gaseous HfBr(NMe2), name: bromo(dimethylamido)hafnium
functional: r2SCAN-D4//ωB97X-D3(BJ)
remark: not checked against measurements; the spin-orbit correction may lower a closed shell slightly too much
VIE: 6.71 eV
adiabatic ionization potential: 6.32 eV
vertical electron affinity: 0.56 eV
EA_ad: 0.66 eV